DFT results

CaMgSnS4 (Pnma) was studied in mBJ, where its computed mBJ band gap indirectness (E_dir − Eg) equals 0.08 eV.